formula	system	theory	remark	desorption energy of the gaseous product [eV]
clean GaP(110) surface	etch step *PH2 + *PH → *P + PH3(g) (PH3 forming from PH2 and a neighbouring PH; once the site has reacted with 3 HCl), lateral cell size: 1.25 nm²	RPBE//r²SCAN+rVV10	not checked against measurements; a better way to the gas may need less; the product's form varies between like surfaces	0.03
α-AlF3(01-12) with one added AlF3 unit	ligand transfer F* + CCl4 → Cl* + CFCl3, which hands Cl to the added Al atom (originally bonded to 5 F), 1.92 nm² cell	rev-vdW-DF2//r²SCAN+rVV10	not checked against measurements; includes a rearrangement after desorption	-0.56